Computed values

| formula | space group | case | functional | remark | result |
|---|---|---|---|---|---|
| Hf2TaSnS8 | P3m1, no. 156 | Ti_Hf defect (site 2 of 2), on 1 of 8 sublattice sites | MS0 | - | density of states within about 0.4 eV of the Fermi level 0.202 states/eV per atom |
| Au2Al | Pnma, no. 62 | - | DFT-r2SCAN | - | density of states within about 0.4 eV of the Fermi level 0.210 states/eV per atom |
| MgYAgCu | F-43m | neutral Mg vacancy, 32-atom cell | DFT-HSE06 | - | density of states within about 0.4 eV of the Fermi level 0.581 states/eV per atom |
| LaRh6Si3Sb | P-6m2, no. 187 | Pb_Si defect, on 1 of 9 sublattice sites | DFT-r2SCAN | - | density of states within about 0.4 eV of the Fermi level 0.407 states/eV per atom |
| Y2VIr3 | R-3m, no. 166 | Ta_V defect, on 1 of 4 sublattice sites | r2SCAN+SOC | - | density of states within about 0.4 eV of the Fermi level 0.560 states/eV per atom |
| Ca2Ni3P4 | P-4m2 | Co substituting for Ni (site 1 of 3), 1 in 12 | DFT-HSE06 | - | density of states within about 0.4 eV of the Fermi level 0.344 states/eV per atom |
| Ni8AgCu3Sn4 | P4/mmm, no. 123 | As_Sn defect (next to 4 Ag, 2 Cu and 8 Ni), on 1 of 8 sublattice sites | r2SCAN+SOC | - | density of states within about 0.4 eV of the Fermi level 0.549 states/eV per atom |
| LaNi8P2 | C2/m, no. 12 | neutral Vac_Ni defect (next to 9 Ni and 2 P), 33 atoms/cell | rMS-RPBEl | - | density of states within about 0.4 eV of the Fermi level 0.781 states/eV per atom |
| GeSi6C | Pmm2, no. 25 | - | SCAN | - | density of states within about 0.4 eV of the Fermi level 0.056 states/eV per atom |
| Mg4IrPtSi2 | P-6m2, no. 187 | neutral Vac_Si defect (next to 3 Pt), 32 atoms/cell | rSCAN | - | density of states within about 0.4 eV of the Fermi level 0.261 states/eV per atom |
| ZrTe | P-6m2 | - | optB88-vdW | - | density of states within about 0.4 eV of the Fermi level 0.298 states/eV per atom |
| Ba4ScBi3O12 | Im-3m, no. 229 | neutral Vac_Ba defect, 40 atoms/cell | DFT-r2SCAN | doubtful: the cell's symmetry or starting geometry may have kept it from a lower structure | density of states within about 0.4 eV of the Fermi level 0.129 states/eV per atom |
| Nb2Cr3Co | R-3m | Cu substituting for Co, 1 in 4 | DFT-PBEsol | - | density of states within about 0.4 eV of the Fermi level 1.234 states/eV per atom |
| ordered Mg0.25Cd0.75B2 | P6/mmm, no. 191 | - | OFR2 | - | density of states within about 0.4 eV of the Fermi level 0.220 states/eV per atom; energy of mixing from MgB2 and CdB2 in the P6/mmm structure 15.09 meV/atom |
| YTaN2 | P63/mmc, no. 194 | Lu_Y defect, on 1 of 8 sublattice sites | DFT-PBEsol | - | density of states within about 0.4 eV of the Fermi level 0.052 states/eV per atom |
| NiHg4 | Im-3m, no. 229 | - | DFT (LDA) | - | density of states within about 0.4 eV of the Fermi level 0.289 states/eV per atom |
| SrPt2GaGe | P4/nmm, no. 129 | neutral Ga_i defect, 30 atoms/cell | DFT-r2SCAN | - | density of states within about 0.4 eV of the Fermi level 0.428 states/eV per atom |
| YPt5Al2 | Fmmm, no. 69 | - | DFT-r2SCAN | - | density of states within about 0.4 eV of the Fermi level 0.223 states/eV per atom |
| B2 RuAl | - | Sn_Ru defect, on 1 of 16 sublattice sites | r2SCAN+rVV10 | - | density of states within about 0.4 eV of the Fermi level 0.590 states/eV per atom |
| Rh16PbGe11Si4 | Cm | - | WC | - | density of states within about 0.4 eV of the Fermi level 0.447 states/eV per atom |
| BaLaZn4 | P6/mmm, no. 191 | Ca_Ba defect, 25% Ca doping | DFT-PBEsol | - | density of states within about 0.4 eV of the Fermi level 0.710 states/eV per atom |
| Sn4S5 | I4/m, no. 87 | - | DFT-PBEsol | - | density of states within about 0.4 eV of the Fermi level 0.398 states/eV per atom |
| Mg2Pt3Si | R-3m, no. 166 | Ca_Mg defect, on 1 of 8 sublattice sites | LAK | - | density of states within about 0.4 eV of the Fermi level 0.260 states/eV per atom |
| Pt2CuAl3 | P-4m2 | neutral Al vacancy (next to 5 Al, 1 Cu and 4 Pt), 24-atom cell | DFT-r2SCAN | - | density of states within about 0.4 eV of the Fermi level 0.371 states/eV per atom |